DFT results

1. Cs2NaAlCl6 (Fm-3m): PBE+D3(BJ) conduction-band effective mass 0.44 m_e
2. Sc$_{3}$AlN$_{4}$ (#6), under uniaxial strain of +3% in the [100] direction: PBE conduction-band effective mass 0.77 m_e
3. tetragonal PbTiO$_{3}$: optB88-vdW (remark: doubtful) conduction-band effective mass 0.78 m_e
4. SnGeSeTe (#160), +1% biaxial strain in (11$\bar{2}$0), no Poisson relaxation: PBE (remark: doubtful) conduction-band effective mass 0.35 m_e
5. W2MoO9 (Cmmm): PBE (remark: doubtful) conduction-band effective mass 0.24 m_e
6. MoWSe$_{4}$ (#164), under uniaxial strain of +1.2% in the [11$\bar{2}$0] direction: PBE+D3(BJ) (remark: doubtful) conduction-band effective mass 0.54 m_e
7. Sb$_{2}$Sn$_{2}$O$_{7}$ (#227): RPBE conduction-band effective mass 0.40 m_e
8. MoSSe, sheet, +3% biaxial strain in its plane: r2SCAN conduction-band effective mass 0.41 m_e
9. AgSbS2 (R-3): PBEsol conduction-band effective mass 0.42 m_e
10. Mg$_{3}$ZnTe$_{4}$ (#215), (111)-plane biaxial strain: -1%: PBE conduction-band effective mass 0.16 m_e
11. CdZnSn$_{2}$O$_{6}$ (#146): vdW-DF-cx conduction-band effective mass 0.15 m_e
12. CsGeI3 (R3m): PBE conduction-band effective mass 0.36 m_e